Simulation summary

[revPBE] CuSe in P4/nmm: electronic DOS in a window of about ±0.2 eV centered on the Fermi energy = 0.683 states/eV per atom, ⟨v_F⟩ = 4.422 10⁵ m/s
[GGA-PBE] WMoO6 in P4/mmm, at 2.5 GPa: electronic DOS in a window of about ±0.2 eV centered on the Fermi energy = 0.066 states/eV per atom
[PBE+D3(BJ)] trigonal Sb2GaP2As in P3m1 (remark: doubtful: it relaxed to a cell whose proportions differ from the given one's by over 8%): electronic DOS in a window of about ±0.2 eV centered on the Fermi energy = 0.253 states/eV per atom
[r²SCAN] trigonal LuScMn2O6 in P-3m1: electronic DOS in a window of about ±0.2 eV centered on the Fermi energy = 0.068 states/eV per atom, spin polarization near E_F = 99.99 %, maximum spin magnetic moment on a single atom = 3.723 μ_B